Calculated properties

gaseous ZrCl, name: zirconium monochloride / binary-encounter-Bethe (BEB) theory on G0W0 levels//ωB97X-D3(BJ) (remark: not checked against measurements; a ground state's spin is unsure) / total electron ionization cross section at 50 eV: 10.7 Å² / total electron ionization cross section at 70 eV: 10.5 Å² / total electron ionization cross section at 100 eV: 9.73 Å² / total electron ionization cross section at 200 eV: 7.25 Å² / total electron ionization cross section at 500 eV: 4.07 Å² / total electron ionization cross section at 1000 eV: 2.42 Å²
the aqueous cleavage of the Al-N bond of Al(OH)F(H2O)-NHAl(OH)2(H2O) (a cluster model of AlN) by HF2⁻, 3 further explicit waters, etchant at 1 mol/L, a path on which the metal first binds the new group / ωB97M-V/SMD//B3LYP-D4 (remark: this method missed its lab check; no saddle was found, so a constrained structure stands in for it; includes the metal's uptake of water; the metal may hold too few waters; forms with a further bridge, which can be much lower, were left out) / ΔG‡ for Al-N bond cleavage via TS3 measured from the separated reactants at 25 °C: -29.1 kJ/mol